trigonal GeSi<sub>5</sub>C<sub>5</sub>Sn (space group P3m1, no. 156), Sb replacing Si (site 1 of 5), 1 in 15 by LAK => density of states within about 0.4 eV of the Fermi energy 0.174 states/eV per atom